Simulation summary

## (010)-oriented Mg2HfIr3 surface (space group No. 65)
r2SCAN meta-GGA results
E_surf: 2.14 J/m²

## (001)-oriented W2Al surface (space group No. 136)
r2SCAN meta-GGA results
E_surf: 2.60 J/m²

## (111)-oriented perovskite MgNi3C surface, spin polarisation off
DFT (PBEsol) results
E_surf: 1.94 J/m²

## (013)-oriented Bi3Cu4ScW8O32 surface (space group No. 2)
r2SCAN meta-GGA results
remark: perhaps lowered by a distortion
E_surf: 0.44 J/m²

## (001)-oriented Ni9Ge4B2 surface (space group No. 121), spin polarisation off
r2SCAN meta-GGA results
E_surf: 1.40 J/m²

## (01-12)-oriented CaSc17B36 surface (space group No. 166)
r2SCAN meta-GGA results
E_surf: 2.32 J/m²

## cubic Hf3N4 (space group I-43d), (310) surface
r2SCAN meta-GGA results
E_surf: 2.29 J/m²

## (01-15)-oriented PbGaO2 surface (space group No. 166)
r2SCAN meta-GGA results
E_surf: 0.09 J/m²

## (021)-oriented LaPdIn2 surface (space group No. 63)
r2SCAN meta-GGA results
E_surf: 0.88 J/m²

## (021)-oriented CuZr24W7N48 surface (space group No. 8)
r2SCAN meta-GGA results
E_surf: 1.00 J/m²

## (0001)-oriented Ge5Te6 surface (space group No. 166)
r²SCAN+rVV10 results
E_surf: 0.18 J/m²

## (11-20)-oriented AgAsO3 surface (space group No. 148)
r2SCAN meta-GGA results
E_surf: 0.54 J/m²

## Zn2AlO2N (space group Cc), (110) surface
r2SCAN meta-GGA results
remark: may be polar
E_surf: 1.69 J/m²

## (021)-oriented VSe5 surface (space group No. 63)
r²SCAN+rVV10 results
E_surf: 0.29 J/m²

## Ta2Ir3B5 (space group C2/m), (001) surface
r2SCAN meta-GGA results
E_surf: 0.85 J/m²

## (10-10)-oriented ordered CdSe0.8S0.2 surface (space group No. 156)
r²SCAN+rVV10 results
E_surf: 0.45 J/m²